{"compound": "Si(111), with one H on each top Si atom", "system": "C atom (in CH3; bonded to 3 H, and to Si of the surface) of reacted CH2 (turned into CH3 (with H from the slab, on Si)), coverage 0.87 per nm²", "method": "HSE06 ΔSCF on r²SCAN+rVV10 geometries", "remark": "not checked against measurements; other products may be lower", "core-level C 1s binding-energy shift (relative to C bonded to 4 H in gaseous CH4) [eV]": -2.09}
{"compound": "clean GaAs(110) slab", "system": "C atom (in C2H5; bonded to 2 H and C, and to Ga of the surface) of reacted GaEt3 (split into C4H10Ga (on As) and C2H5 (on Ga)), adsorbate coverage of 0.74 per nm²", "method": "PBEsol ΔSCF on r²SCAN+rVV10 geometries", "remark": "not checked against measurements; other products may be lower", "core-level C 1s binding-energy shift (relative to C bonded to 2 H, C and Ga in gaseous GaEt3) [eV]": -1.40}
{"compound": "SiO2(101) (α-cristobalite, single SiOH: 4.9 nm⁻²)", "system": "C atom (in C4H12NO3Si; bonded to 2 H, N and C) of the adsorbed product of the step O-SiH2(NEt2)* + O3 → O-SiH2(NEtCHMe-OOOH)* (earlier: SiH2(NEt2)2 binds at O-H and loses NEt2 as HNEt2), adsorbate coverage of 0.61 per nm²", "method": "HSE06 ΔSCF on r²SCAN+rVV10 geometries", "remark": "not checked against measurements; the product may have lower forms", "core-level C 1s binding-energy shift (relative to C bonded to 2 H, N and C in gaseous SiH2(NEt2)2) [eV]": 0.23}
{"compound": "monoclinic hafnia", "system": "carbon–lithium defect pair (C_O–Li_i), charge +1, on the O site with 4 Hf at 2.14 to 2.25 Å, atom: C with 1 O at 1.63 Å, 4 Hf at 2.13 to 2.33 Å and 1 Li at 2.26 Å, part of the defect", "method": "r²SCAN ΔSCF", "remark": "such values missed their lab check", "core-level C 1s binding-energy shift (relative to interstitial C at charge +4) [eV]": -9.03, "initial-state part of the C 1s shift (relative to interstitial C at charge +4) [eV]": -7.82, "final-state (screening) part of the C 1s shift (relative to interstitial C at charge +4) [eV]": -1.21}
{"compound": "GaN(10-10) slab with each top Ga terminated by a single NH2 and each top N by a single H", "system": "C atom (in CO; bonded to O, and to N and Ga of the surface) of reacted CO (turned into CH2NO (with NH2 from the slab, on Ga)), adsorbate coverage of 1.01 per nm²", "method": "PBEsol ΔSCF on r²SCAN+rVV10 geometries", "remark": "not checked against measurements; other products may be lower; less sure, as electrons probably drifted into a level that the hole pulls down", "core-level C 1s binding-energy shift (relative to C bonded to O in gaseous CO) [eV]": -5.41}
{"compound": "a-Ta2O5 with OH coverage of 4.7 nm⁻²", "system": "C atom (in C6H15O3Ti; bonded to 3 H and C; one of 4 alike) of the adsorbed product of the step O-Ti(OiPr)3* + H2O → O-Ti(OH)(OiPr)2* + iPrOH (earlier: Ti(OiPr)4 binds at O-H and loses OiPr as iPrOH), adsorbate coverage of 0.79 per nm²", "method": "HSE06 ΔSCF on r²SCAN+rVV10 geometries", "remark": "not checked against measurements; one small patch, and a learned potential made the glass; the surface is metastable, as it has a lower form; the product may have lower forms", "core-level C 1s binding-energy shift (relative to C bonded to 3 H and C in gaseous Ti(OiPr)4) [eV]": -1.00}
{"compound": "pristine tantalum (110) substrate", "system": "C atom (in C2H5; bonded to 3 H and C, and to Ta of the surface) of reacted GaEt3 (split into C2H5Ga (on Ta), C2H5 (on Ta), C2H4 (on Ta) and H (on Ta)), adsorbate coverage of 0.81 per nm²", "method": "RPBE ΔSCF on r²SCAN+rVV10 geometries", "remark": "not checked against measurements; other products may be lower", "core-level C 1s binding-energy shift (relative to C bonded to 3 H and C in gaseous GaEt3, after adding the adsorbate-free surface's work function) [eV]": -0.40}
{"compound": "hydroxylated wurtzite ZnO(0001), with 5.6 bridging OH per nm²", "system": "C atom (in C4H12InN2; bonded to 3 H and N; C-N 1.44 Å; one of 2 alike) of the adsorbed product of the step O-H* + In(NMe2)3 → O-In(NMe2)2* + HNMe2, coverage 0.92 per nm²", "method": "PBEsol ΔSCF on r²SCAN+rVV10 geometries", "remark": "not checked against measurements; the slab has an unscreened polarization field; the product may have lower forms", "core-level C 1s binding-energy shift (relative to C bonded to 3 H and N in gaseous In(NMe2)3) [eV]": -2.40}
{"compound": "bare θ-TaN(0001), ending in Ta", "system": "C atom (in C2H6Si; bonded to 3 H and Si, and to Ta of the surface) of reacted SiMe3Cl (split into C2H6Si (on Ta), CH3 (on Ta) and Cl (on Ta)), coverage 1.12 per nm²", "method": "PBEsol ΔSCF on r²SCAN+rVV10 geometries", "remark": "not checked against measurements; the surface is metastable, as it has a lower form; other products may be lower", "core-level C 1s binding-energy shift (relative to C bonded to 3 H and Si in gaseous SiMe3Cl, after adding the adsorbate-free surface's work function) [eV]": -1.13}
{"compound": "Si0.5Ge0.5(100)-(2×1), with one Cl on each dimer atom", "system": "C atom (in C4H10AlO; bonded to 3 H and Al) of reacted AlMe2(OiPr) (split into C4H10AlClO (with Cl from the slab, with no bond to the surface) and CH3 (on Ge)), coverage 0.82 per nm²", "method": "HSE06 ΔSCF on r²SCAN+rVV10 geometries", "remark": "not checked against measurements; one random arrangement of the alloy; other products may be lower", "core-level C 1s binding-energy shift (relative to C bonded to 3 H and Al in gaseous AlMe2(OiPr)) [eV]": -0.46}
{"compound": "bare m-ZrO2(-111) surface", "system": "C atom (in C3H7O; bonded to H, O and 2 C) of reacted Ti(OiPr)4 (split into C9H21O3Ti (on O and Zr) and C3H7O (on Zr)), adsorbate coverage of 0.56 per nm²", "method": "r²SCAN ΔSCF on r²SCAN+rVV10 geometries", "remark": "not checked against measurements; other products may be lower", "core-level C 1s binding-energy shift (relative to C bonded to H, O and 2 C in gaseous Ti(OiPr)4) [eV]": -0.68, "initial-state part of the C 1s shift (relative to C bonded to H, O and 2 C in gaseous Ti(OiPr)4) [eV]": 0.31, "final-state (screening) part of the C 1s shift (relative to C bonded to H, O and 2 C in gaseous Ti(OiPr)4) [eV]": -0.99}
{"compound": "hydroxylated anatase TiO2(001), with 4.7 terminal OH per nm²", "system": "C atom (in C11H24N3Zr; bonded to H, 2 C and Zr; one of 5 alike) of reacted ZrCp(NMe2)3 (turned into C11H24N3Zr (with H from the slab, on O)), coverage 0.78 per nm²", "method": "PBEsol ΔSCF on r²SCAN+rVV10 geometries", "remark": "not checked against measurements; the real surface's full reconstruction is left out; other products may be lower", "core-level C 1s binding-energy shift (relative to C bonded to H, 2 C and Zr in gaseous ZrCp(NMe2)3) [eV]": -0.13}
{"compound": "SiO2/4H-SiC(11-20)", "system": "C atom (bonded to 1 O at 1.46 Å and 3 Si at 1.82 to 1.93 Å; 2.6 Å from the defect's centre; 0.8 Å into the 4H-SiC from the interface) at N on C's site with added H (charge +2; 0.5 Å into the 4H-SiC from the interface) in a stack", "method": "HSE06 ΔSCF", "remark": "atoms' shifts narrowly missed their lab check; one small model of the interface", "core-level C 1s binding-energy shift (relative to the same atom without the defect) [eV]": 1.44}
{"compound": "4H-SiC", "space_group": "P63mc", "system": "interstitial Pt, 4H polytype, charge 0, atom: C with 4 Si at 1.78 to 2.12 Å and 1 Pt at 2.02 Å, 2.0 Å from the defect", "method": "PBEsol ΔSCF on r²SCAN geometries", "remark": "such values missed their lab check", "core-level C 1s binding-energy shift (relative to the same site in the perfect crystal) [eV]": 0.42, "core-level C 1s binding-energy shift (relative to the mean over C's sites in the perfect crystal) [eV]": 0.40}
{"compound": "p(2×1)-O/Mo(110) (0.5 ML, threefold hollow)", "system": "C atom (in C3H3N2; bonded to H, C and N; one of 2 alike) of reacted imidazole (split into C3H3N2 (on Mo) and H (on Mo)), adsorbate coverage of 0.89 per nm²", "method": "RPBE ΔSCF on r²SCAN+rVV10 geometries", "remark": "not checked against measurements; other products may be lower", "core-level C 1s binding-energy shift (relative to C bonded to H, C and N in gaseous imidazole, a mean over 2 such atoms, after adding the adsorbate-free surface's work function) [eV]": -0.93}
{"compound": "amorphous Al2O3 with 7.2 OH per nm²", "system": "C atom (bonded to H, 2 C and Hf; one of 8 alike) of intact adsorbed Hf(MeCp)2Me(OMe), coverage 0.45 per nm²", "method": "HSE06 ΔSCF on r²SCAN+rVV10 geometries", "remark": "not checked against measurements; one small patch, and a learned potential made the glass; the surface is metastable, as it has a lower form; a bond of the surface opens", "core-level C 1s binding-energy shift (relative to C bonded to H, 2 C and Hf in gaseous Hf(MeCp)2Me(OMe), a mean over 8 such atoms) [eV]": -0.38}
{"compound": "pristine iridium (111) substrate", "system": "C atom (bonded to 3 H and Al; C-Al 1.98 Å) of intact adsorbed AlHMe2, adsorbate coverage of 0.98 per nm²", "method": "RPBE ΔSCF on r²SCAN+rVV10 geometries", "remark": "not checked against measurements; at best metastable, as a reacted form is lower", "core-level C 1s binding-energy shift (relative to C bonded to 3 H and Al in gaseous AlHMe2, after adding the adsorbate-free surface's work function) [eV]": -1.22}
{"compound": "Ge(100)-(2×1):H,OH with one of each on every dimer and all OH along the same edge of the row", "system": "C atom (in C6H18N3Sn; bonded to 3 H and N; one of 6 alike) of the adsorbed product of the step O-H* + Sn(NMe2)4 → O-Sn(NMe2)3* + HNMe2, adsorbate coverage of 0.78 per nm²", "method": "PBEsol ΔSCF on r²SCAN+rVV10 geometries", "remark": "not checked against measurements; the product may have lower forms", "core-level C 1s binding-energy shift (relative to C bonded to 3 H and N in gaseous Sn(NMe2)4) [eV]": -0.70}
{"compound": "bare W(110)", "system": "C atom (bonded to 3 H and C) of intact adsorbed BuNH2, coverage 0.88 per nm²", "method": "RPBE ΔSCF on r²SCAN+rVV10 geometries", "remark": "not checked against measurements; the hole is probably overscreened in this small cell", "core-level C 1s binding-energy shift (relative to C bonded to 3 H and C in gaseous BuNH2, after adding the adsorbate-free surface's work function) [eV]": -0.94}
{"compound": "clean InP(110) slab", "system": "C atom (in C2H6Al; bonded to 3 H and Al; C-Al 1.95 Å) of the adsorbed product of the step AlMe3 → AlMe2* + Me*, adsorbate coverage of 0.68 per nm²", "method": "PBEsol ΔSCF on r²SCAN+rVV10 geometries", "remark": "not checked against measurements; the product may have lower forms", "core-level C 1s binding-energy shift (relative to C bonded to 3 H and Al in gaseous AlMe3) [eV]": -1.19}
{"compound": "AlN (0001) face with adsorbed fluorine (F/top-layer Al atomic ratio = 0.75)", "system": "C atom (bonded to 3 H and N; C-N 1.45 Å; one of 6 alike) of intact adsorbed Hf(NMe2)4, adsorbate coverage of 1.00 per nm²", "method": "r²SCAN ΔSCF on r²SCAN+rVV10 geometries", "remark": "not checked against measurements; the slab has an unscreened polarization field; partly dissociated, with a bond stretched by over 18%; a bond of the surface opens", "core-level C 1s binding-energy shift (relative to C bonded to 3 H and N in gaseous Hf(NMe2)4, a mean over 8 such atoms) [eV]": 0.35, "initial-state part of the C 1s shift (relative to C bonded to 3 H and N in gaseous Hf(NMe2)4, a mean over 8 such atoms) [eV]": 1.20, "final-state (screening) part of the C 1s shift (relative to C bonded to 3 H and N in gaseous Hf(NMe2)4, a mean over 8 such atoms) [eV]": -0.85}
{"compound": "a-InGaZnO4 with OH coverage of 6.9 nm⁻²", "system": "C atom (in C6H15O3Ti; bonded to 3 H and C; one of 4 alike) of the adsorbed product of the step O-Ti(OiPr)3* + H2O → O-Ti(OH)(OiPr)2* + iPrOH (earlier: Ti(OiPr)4 binds at O-H and loses OiPr as iPrOH), adsorbate coverage of 0.86 per nm²", "method": "PBEsol ΔSCF on r²SCAN+rVV10 geometries", "remark": "not checked against measurements; one small patch, and a learned potential made the glass; the surface is metastable, as it has a lower form; the product may have lower forms", "core-level C 1s binding-energy shift (relative to C bonded to 3 H and C in gaseous Ti(OiPr)4) [eV]": -0.43}
{"compound": "pristine aluminum (111) substrate", "system": "C atom (in CH2; bonded to 2 H, and to 2 Al of the surface) of the adsorbed product of the step Me* → CH2* + H* (earlier: Me is adsorbed alone), adsorbate coverage of 0.91 per nm²", "method": "r²SCAN ΔSCF on r²SCAN+rVV10 geometries", "remark": "not checked against measurements; the product may have lower forms", "core-level C 1s binding-energy shift (relative to C bonded to 4 H in gaseous CH4, after adding the adsorbate-free surface's work function) [eV]": -4.31, "initial-state part of the C 1s shift (relative to C bonded to 4 H in gaseous CH4, after adding the adsorbate-free surface's work function) [eV]": 0.16, "final-state (screening) part of the C 1s shift (relative to C bonded to 4 H in gaseous CH4, after adding the adsorbate-free surface's work function) [eV]": -4.47}
{"compound": "C-type (bixbyite) In2O3(111) without adsorbates", "system": "C atom (bonded to 3 H and Si; C-Si 1.86 Å) of intact adsorbed SiMe3(NMe2), adsorbate coverage of 0.56 per nm²", "method": "r²SCAN ΔSCF on r²SCAN+rVV10 geometries", "remark": "not checked against measurements", "core-level C 1s binding-energy shift (relative to C bonded to 3 H and Si in gaseous SiMe3(NMe2)) [eV]": -0.53, "initial-state part of the C 1s shift (relative to C bonded to 3 H and Si in gaseous SiMe3(NMe2)) [eV]": 0.62, "final-state (screening) part of the C 1s shift (relative to C bonded to 3 H and Si in gaseous SiMe3(NMe2)) [eV]": -1.15}
{"compound": "zinc-blende ZnS(110) with a monolayer of H2S (one per top-layer Zn) that is one-third dissociated to SH and H", "system": "C atom (in C2H8N, which has no bond to the surface; bonded to 3 H and N; one of 2 alike) of reacted HNMe2 (turned into C2H8N (with H from the slab, with no bond to the surface)), adsorbate coverage of 0.82 per nm²", "method": "HSE06 ΔSCF on r²SCAN+rVV10 geometries", "remark": "not checked against measurements; the surface is metastable, as it has a lower form; other products may be lower", "core-level C 1s binding-energy shift (relative to C bonded to 3 H and N in gaseous HNMe2) [eV]": 0.23}
{"compound": "Ru(0001)-(2×2) with 0.25 ML of O in hcp sites", "system": "C atom (bonded to O and Cr, and to 3 Ru of the surface; one of 3 alike) of intact adsorbed Cr(CO)6, adsorbate coverage of 0.99 per nm²", "method": "r²SCAN ΔSCF on r²SCAN+rVV10 geometries", "remark": "not checked against measurements; at best metastable, as a reacted form is lower", "core-level C 1s binding-energy shift (relative to C bonded to O and Cr in gaseous Cr(CO)6, after adding the adsorbate-free surface's work function) [eV]": -2.98, "initial-state part of the C 1s shift (relative to C bonded to O and Cr in gaseous Cr(CO)6, after adding the adsorbate-free surface's work function) [eV]": 0.27, "final-state (screening) part of the C 1s shift (relative to C bonded to O and Cr in gaseous Cr(CO)6, after adding the adsorbate-free surface's work function) [eV]": -3.25}
{"compound": "pristine palladium (111) substrate", "system": "C atom (bonded to 2 H and 2 C; one of 2 alike) of intact adsorbed Ru(EtCp)2, adsorbate coverage of 0.95 per nm²", "method": "r²SCAN ΔSCF on r²SCAN+rVV10 geometries", "remark": "not checked against measurements; partly dissociated, with a bond stretched by over 18%", "core-level C 1s binding-energy shift (relative to C bonded to 2 H and 2 C in gaseous Ru(EtCp)2, after adding the adsorbate-free surface's work function) [eV]": -0.59, "initial-state part of the C 1s shift (relative to C bonded to 2 H and 2 C in gaseous Ru(EtCp)2, after adding the adsorbate-free surface's work function) [eV]": 1.59, "final-state (screening) part of the C 1s shift (relative to C bonded to 2 H and 2 C in gaseous Ru(EtCp)2, after adding the adsorbate-free surface's work function) [eV]": -2.18}
{"compound": "pristine platinum (111) substrate", "system": "C atom (bonded to 2 H, C and S) of intact adsorbed EtSH, adsorbate coverage of 0.94 per nm²", "method": "r²SCAN ΔSCF on r²SCAN+rVV10 geometries", "remark": "not checked against measurements", "core-level C 1s binding-energy shift (relative to C bonded to 2 H, C and S in gaseous EtSH, after adding the adsorbate-free surface's work function) [eV]": -0.86, "initial-state part of the C 1s shift (relative to C bonded to 2 H, C and S in gaseous EtSH, after adding the adsorbate-free surface's work function) [eV]": 1.64, "final-state (screening) part of the C 1s shift (relative to C bonded to 2 H, C and S in gaseous EtSH, after adding the adsorbate-free surface's work function) [eV]": -2.50}
{"compound": "pristine cobalt (0001) substrate", "system": "C atom (in C2H6Ga; bonded to 3 H and Ga; one of 2 alike) of the adsorbed product of the step GaMe3 → GaMe2* + Me*, adsorbate coverage of 1.19 per nm²", "method": "r²SCAN ΔSCF on r²SCAN+rVV10 geometries", "remark": "not checked against measurements; the product may have lower forms", "core-level C 1s binding-energy shift (relative to C bonded to 3 H and Ga in gaseous GaMe3, after adding the adsorbate-free surface's work function) [eV]": -1.39, "initial-state part of the C 1s shift (relative to C bonded to 3 H and Ga in gaseous GaMe3, after adding the adsorbate-free surface's work function) [eV]": 0.99, "final-state (screening) part of the C 1s shift (relative to C bonded to 3 H and Ga in gaseous GaMe3, after adding the adsorbate-free surface's work function) [eV]": -2.38}